First-principles data

According to v2-sregTM, Ru₆Ti₅ [Immm] ((100) in-plane biaxial strain of -1%) has a computed Eg of 0.00 eV.
According to r²SCAN, Pd2InSn [Pmmm] has a near-Fermi-level density of states (DOS, window half-width ≈ 0.4 eV) of 0.385 states/eV per atom.
According to PET-OMat-S (machine-learned potential), CoNiPtSi₃ [Pmm2] ((100) in-plane biaxial strain of -0.5%) (remark: doubtful: it relaxed to a cell whose proportions differ from the given one's by over 8%) has an atomic volume of 13.8 Å^3/atom.
At the EAM (force field) level, AuCuZr₄ [I422] (remark: without LO-TO splitting) shows a top zone-centre optical mode of 219 cm-1.
At the HSE level, Al₆LaMn [P4/mmm] (magnetic moments reversed on every other (100) plane) shows a magnetic moment of 0.00 Bohr magnetons per atom.
According to PBEsol+DMFT, Al₅Pd₃ [Pmmm] has a maximum dynamically screened moment of a d shell in the paramagnetic state of 0.007 μ_B, a maximum equal-time d-shell moment of 0.711 μ_B and a mass enhancement factor of 1.005.
According to GGA-PBEsol, AsNpS [P4/nmm] ((001) in-plane biaxial strain of +0.5%) has a magnetic moment of 1.20 Bohr magnetons per atom.
At the EAM (force field) level, Co₃Ni [P-6m2] (under 4 GPa) shows an atomic volume of 10.8 Å^3/atom.
At the PBEsol+DMFT level, CoInS₂ [R-3m] shows a maximum dynamically screened moment of a d shell in the paramagnetic state of 0.064 μ_B, a maximum equal-time d-shell moment of 1.284 μ_B and a mass enhancement factor of 1.085.
At the GGA-PBEsol level, Ag₄Ca₂Ga₃Mg [P-4m2] shows a bulk modulus K of 59 GPa.
According to GGA-PBEsol, indium(III) fluoride [R-3c] ((0001) in-plane biaxial strain of -3%) has an effective mass of electrons of 0.49 mₑ.
At the CHGNet 0.3.0+D3(BJ) (machine-learned potential) level, C₆H₁₀N₂O₄ [Ibam] (under 1.5 GPa) shows a lowest optical phonon frequency at Γ (imaginary shown as negative) of 46.84 cm-1.
According to GGA-PBEsol, Cs2TlAlCl6 [Fm-3m] has a Poisson's ratio (Voigt–Reuss–Hill average) of 0.334, a longitudinal wave velocity of the polycrystalline aggregate of 2.985 km/s, a speed of sound (shear waves, polycrystal) of 1.490 km/s and an elastic Debye temperature θD of 159.8 K.
According to PBEsol+DMFT, Au₂Nb [P6/mmm] ((11-20) in-plane biaxial strain of -1.5%) has a maximum dynamically screened moment of a d shell in the paramagnetic state of 0.104 μ_B, a maximum equal-time d-shell moment of 1.764 μ_B and a mass enhancement factor of 1.112.
According to PET-OMat-S (machine-learned potential), AuCaP [I-4m2] has a Voigt–Reuss–Hill shear modulus of 24.90 GPa, a Young's modulus (Voigt–Reuss–Hill average) of 66.43 GPa, an elastic modulus C11 of 90.94 GPa, an elastic modulus C12 of 45.34 GPa, an elastic modulus C13 of 52.10 GPa and an elastic modulus C33 of 132.0 GPa.
At the GGA-PBEsol level, S₆Se₂Sn₃Ti [C2] (remark: doubtful: the gap is so narrow that the bands may be crossed or inverted) shows a computed minimum direct band gap of 0.096 eV.